DFT results

r2SCAN ΔSCF run on amorphous InGaZnO4 with a low mass density of 5.24 g cm⁻³, In atom (with a share of the trapped electrons; neighbours O at 2.06, 2.10, 2.24 and 2.60 Å; nearest metal In at 2.78 Å; 4.71 Å from the defect) at interstitial H (charge -1; as a hydroxyl; nearest metals Zn at 2.3 Å, Zn at 2.6 Å, In at 2.9 Å, In at 3.0 Å and In at 3.3 Å) (remark: not checked against measurements; a learned potential made the glass; metals trap two of the electrons, and in HSE06 such forms are almost never as stable as charge +1; without the cell's charged background, about 0.2 eV higher per unit of positive charge) finished: In 3d core-level shift (CLS) from the mean In binding energy in the pristine film = 0.34 eV
r2SCAN run on amorphous In-Ga-Zn oxide (In:Ga:Zn = 1:3:2), Ga atom (neighbours O at 1.81, 1.83 and 1.84 Å; H at 1.68 Å; nearest metal Ga at 2.86 Å; 1.68 Å from the defect) at an O vacancy holding two H (charge +2; as one H on metal and a hydroxyl; the missing O was bonded to 2 Ga and 1 Zn; nearest metals Ga at 1.9 Å, Ga at 2.0 Å, Zn at 2.9 Å, Ga at 3.3 Å and Ga at 3.3 Å) (remark: not checked against measurements; a learned potential made the glass; without the cell's charged background, about 0.2 eV higher per unit of positive charge; with the core hole its sign may differ) finished: Ga 1s XPS binding energy shift (initial-state approximation) referenced to the mean of all Ga sites in the defect-free film = 0.91 eV, defect-induced initial-state shift in the Ga 1s binding energy of the same atom = 0.87 eV
r2SCAN+rVV10 run on adsorbate-free Si0.75Ge0.25(001)-(2×1), reaction Si2H6(g) → Si2H5* + H* (dissociative adsorption) at the two atoms of one dimer (bare Si and bare Si), 2.41 nm² cell (remark: not checked against measurements; one random arrangement of the alloy) finished: E_ads before reaction (negative = bound) = -0.62 eV, reaction energy relative to the separated reactants = -2.48 eV
ωB97M-V//ωB97X-D3(BJ) run on splitting of gaseous SrS⁻ into a neutral strontium atom and a singly charged sulfur anion (remark: not checked against measurements) finished: ΔE of dissociation at 0 K = 2.39 eV
DD-PBE0 run on single N-for-O substitution in amorphous-phase In2O3, at an O site originally bonded to In at 2.17 Å, In at 2.18 Å, In at 2.29 Å, In at 2.37 Å, Fermi level at the conduction band minimum, against ½N2 and ½O2 (remark: a learned potential made the glass; not checked against measurements, and a related check on crystals missed; one site in one model) finished: formation energy of the defect in the +1 charge state = 4.69 eV, formation energy of the defect in the -1 charge state = 4.54 eV
TASK run on a Si vacancy near the interface of SiO2 on Si(001) under 1.5% biaxial tension, 7.6 Å into the Si from interface 1, at a site bonded to 4 Si (remark: one site in one model; the same calculation in HSE06 missed its lab check) finished: (0/-1) charge transition level above the Si VBM = 0.34 eV
PBE0-D3(BJ)//ωB97X-D3(BJ) run on HNC → NH + C (gas phase), parent molecule: hydrogen isocyanide (remark: not checked against measurements) finished: BDE at 0 K = 8.97 eV
LC-ωPBE-D3(BJ)/SMD//B3LYP-D4 run on the aqueous cleavage of the Si-O bond of Si(NHSiH3)2(OH)-OSiH3 (a cluster model of silicon oxynitride) by OH⁻, 3 further explicit waters, etchant at 1 mol/L, associative path (remark: this method missed its lab check) finished: ΔG‡ at 25 °C (maximum rise in G from the reactants or any prior minimum) = 45.8 kJ/mol, log10 of the Eyring rate constant per bond (s⁻¹) at 25 °C and 1 M etchant = 4.8
harmonic transition-state theory on rev-vdW-DF2 run on formation of MoF4* and NH2* from Mo(NH2)F4* on the Mo/N-terminated (001) facet of β-phase Mo2N (remark: this method missed its lab check on barriers; the program warned about an electronic state) finished: log10 of the forward rate constant in s⁻¹ at 200 °C = 2.7, log10 of the forward rate constant in s⁻¹ at 300 °C = 4.6, log10 of the forward rate constant in s⁻¹ at 400 °C = 5.9, common logarithm of the rate constant of the back reaction in s⁻¹ per site, at 300 °C and unit coverages = 5.4
ωB97M-V/SMD//B3LYP-D4 with no outer waters run on reaction of aqueous Sb(OH)3 with C2H5NO2 to form Sb(C2H4NO2)(OH)2(H2O), ligand, in any protonation state: glycinate (remark: not checked against measurements, and ωB97M-V/SMD's mean absolute error on binding constants is 8.1 log units) finished: log_10 K (25 °C) = -2.9, standard Gibbs free energy of reaction at 25 °C = 16.7 kJ/mol
r2SCAN run on Be-substituted wurtzite GaN, 18.8% on cation sites, with 6.25% of N sites vacant to compensate, stress-free, one quasi-random Ga39Be9N45 cell, uniform polarization reversal through the layered hexagonal structure (remark: not checked against measurements) finished: ΔEsw (switching barrier) = 414.5 meV per formula unit, energy of the switched state relative to the initial state, with the dopant sites unchanged = 27.9 meV per formula unit, Ps = ΔP/2 along the c axis = 124.9 μC/cm²
r2SCAN with semicore states run on amorphous phase of In-Ga-Zn-O with 1:2:1 cation stoichiometry, O atom (bonded to 2 In and 1 Zn at 1.92 to 2.10 Å), defect-free, quenched sample 4 (remark: such values missed their lab check; a learned potential made the glass) finished: nuclear quadrupole coupling constant C_Q of ¹⁷O = 5.57 MHz
ωB97M-V//ωB97X-D3(BJ) run on gas-phase dissociation AlMeCl2⁺ → AlCl2⁺ + CH3 (remark: not checked against measurements) finished: ΔE of dissociation at 0 K = 1.16 eV
PBEsol run on W2N (fcc metal with ordered N in half of its octahedral holes)(001) / bcc Mo(110) junction, listed from the bottom up, matched at 3:8 surface cells, strained by up to 2%, each crystal's close-packed rows turned from the last one's by 8° (remark: the same calculation in r2SCAN missed its lab check; an idealized interface; a lower structure may exist) finished: adhesion energy of molybdenum on W2N = 4.47 J m-2
PBEsol ΔSCF on r2SCAN+rVV10 geometries run on α-cristobalite SiO2(101) slab with single (Q3) silanols at a coverage of 4.9 nm⁻², C atom (in C7H11Ru; bonded to H, 2 C and Ru) of the adsorbed product of the step O-H* + Ru(EtCp)(dmpd) → O-Ru(dmpd)* + EtCpH (dmpd = 2,4-dimethylpentadienyl), coverage 0.61 per nm² (remark: not checked against measurements; the product may have lower forms) finished: core-level C 1s binding-energy shift (relative to C bonded to H, 2 C and Ru in gaseous Ru(EtCp)(dmpd), 1.42, 1.43 and 2.20 Å from its heavy neighbours) = 0.70 eV
RPBE//rev-vdW-DF2 run on Mo(CH2CHCH2)(CO)2/Mo(321) (remark: the same calculation in rev-vdW-DF2 missed its lab check) finished: E_f (vs. Mo(s), CH4(g), H2O(g), H2(g)) = 4.64 eV
rev-vdW-DF2 run on atomic H adsorbed on Al/Sc-terminated Al3Sc(111) precovered with 6.9 H per nm², 2.03 nm² cell (remark: the search may have missed a lower arrangement of the layer) finished: nearest surface Al distance from adsorbate H = 1.92 Å, nearest surface Sc distance from adsorbate H = 2.07 Å
transition-state theory with Eckart tunneling on PW6B95-D3(BJ)//ωB97X-D3(BJ) (ωB97X-V for some structures) run on the gas-phase reaction MoOF4 + SiH(OSiH3)3 → MoH(O)F3 + SiF(OSiH3)3, second reactant: a molecular model of a hydride; surface modeled: silica (remark: not checked against measurements; part of the path wasn't followed, so the barrier may be higher) finished: log10 rate constant (cm3 molecule-1 s-1, 100 °C, high-P limit) = -23.5, log10 rate constant (cm3 molecule-1 s-1, 200 °C, high-P limit) = -21.8, log10 rate constant (cm3 molecule-1 s-1, 300 °C, high-P limit) = -20.6, log10 rate constant (cm3 molecule-1 s-1, 400 °C, high-P limit) = -19.8
B2GP-PLYP-D3(BJ)//ωB97X-D3(BJ) run on the gas-phase dissociative electron attachment e⁻ + c-C4F7 → C4F6⁻ (SMILES FC1(F)[C]C(F)(F)C1(F)F) + F, parent molecule: heptafluorocyclobutyl radical (remark: not checked against measurements) finished: thermochemical threshold at 0 K = 2.15 eV
r2SCAN + a wind-force scattering model run on ditantalum silicide in I4/mcm, #140, hop of a host Ta atom into an adjacent Ta vacancy, 3.26 Å jump with fractional vector 0.5, 0.17, 0 (remark: this method missed its lab check; its sign is often wrong in transition metals) finished: electron-wind coefficient K = Z*_wind ρ for current along the jump (negative for a push along the electron flow) = -56 μΩ-cm
r2SCAN-D4//ωB97X-D3(BJ) run on gas-phase dissociative ionization e⁻ + HfCp(OMe) → Hf(OMe)⁺ + Cp + 2 e⁻ (remark: not checked against measurements) finished: thermochemical threshold at 0 K = 10.39 eV
HSE06 run on an O vacancy in amorphous In-Zn oxide (In:Zn = 1:5), mean over samples, Fermi level at the conduction band minimum, against ½O2 (remark: a learned potential made the glass; not checked against measurements) finished: site-minimum formation energy, charge +2 = 1.81 eV, site-minimum formation energy, charge 0 = 2.48 eV
PBEsol on rescaled r2SCAN geometries run on iridium in Fm-3m, #225, Al_Ir-N_i pair, 108-site supercell (remark: not checked against measurements; the interaction reaches far, so further shells and periodic images may matter; only an order of magnitude, with no vibrational entropy) finished: log10 of the equilibrium association constant K = [XY]/([X][Y]) in dilute solution at 100 °C (pair and free-solute concentrations per host atom) = 7.4, log10 of the equilibrium association constant K = [XY]/([X][Y]) in dilute solution at 400 °C (pair and free-solute concentrations per host atom) = 4.4
ωB97M-V/SMD//B3LYP-D4 with 12 explicit outer waters run on uncharged aqueous species [Hf(H2PO2)(OH)3(H2O)2], octahedral, singlet, ligand bound by 1 O; ligand, in any protonation state: hypophosphite finished: total intrinsic atomic orbital (IAO) charge on the outer waters = 0.00 e
PBEsol run on In-doped rocksalt Al0.75Sc0.25N with 16.7% of the cation sites substituted, stress-free, one quasi-random Al28Sc12In8N48 cell (remark: not checked against measurements) finished: unit-cell parameter a = 4.283 Å
CCSD(T)//PBE0-D3(BJ) run on gas-phase reaction CFCl3 → CFCl2 + Cl finished: BDE at 298 K = 309.3 kJ/mol
r2SCAN+rVV10 on rev-vdW-DF2 geometries run on bare α-Al2O3(0001), ordered monolayer of the phosphonic acid C12H11O3P (R-PO(OH)2 → RPO3H* + H*, R = biphenyl-4-yl, H* on a surface anion), 5.11 molecules per nm², 2 per cell (remark: this kind of calculation missed its lab check; such changes were mostly too negative; protons moved, so the layer isn't quite the equation's product; includes a rearrangement of the surface) finished: coating-induced vacuum level shift without band bending = -0.13 eV
LAK on r2SCAN geometries run on 4H-SiC (P63mc) doped with 3.8×10²⁰ cm⁻³ Sn (0.781% of the C sublattice), periodic array of neutral dopants, site beside 4 Si (hexagonal), at the undoped r2SCAN lattice, site symmetry 3m, no spin-orbit coupling (remark: not checked against measurements; another form is close in energy, and other methods may prefer it) finished: number of free carriers per dopant atom in the host bands = 0.00
scalar-relativistic ωB97M-V run on P–I pair (neutral atoms, isolated), lowest electronic state found, classical scattering by the repulsive part of the potential, by centre-of-mass energy (remark: not checked against measurements) finished: elastic momentum-transfer cross section Qm at 100 eV = 4.53 Å², elastic momentum-transfer cross section Qm at 300 eV = 2.62 Å², elastic momentum-transfer cross section Qm at 1000 eV = 1.32 Å², elastic momentum-transfer cross section Qm at 3000 eV = 0.628 Å²
optB88-vdW//rev-vdW-DF2 run on WOF3/W(110) (remark: the same calculation in rev-vdW-DF2 missed its lab check on binding energies) finished: harmonic-oscillator adsorption free energy at 10 Pa, 200 °C = -3.07 eV, harmonic-oscillator adsorption free energy at 10 Pa, 300 °C = -2.76 eV, harmonic-oscillator adsorption free energy at 10 Pa, 400 °C = -2.46 eV
a mean-field microkinetic model on optB88-vdW//rev-vdW-DF2 (worse than guessing on published processes) run on three-step thermal ALD of Ru on the Ru(0001) surface with sequential RuOF4, HI and H2 exposures, doses: 10 Pa for 2 s then 100 Pa for 10 s then 100 Pa for 10 s, with 5 s purges (remark: this model missed its lab check; depends on steps whose barriers are unknown; self-limited growth; the cycles swing, perhaps falsely, and their mean is taken) finished: net Ru loading per cycle at T = 100 °C = 0.39 atoms/nm²
transition-state theory on optB88-vdW//r2SCAN+rVV10 run on native-oxide model for ruthenium consisting of a disordered RuO2 layer on Ru(0001) with 3.8 OH per square nanometre, tetrakis(dimethylamido)hafnium adsorbed on a full inhibitor layer of acetic acid (bound by AcOH + OH* → C2H3O2* + H2O; 3.8 per nm²), 1.57 nm² cell, gas at 10 Pa (remark: not checked against measurements; its electronic state is in doubt; one patch of a glass that a learned potential made; with estimated vibrations) finished: base-10 logarithm of the equilibrium fractional coverage of the intact adsorbate at 250 °C, without reactions = -5.1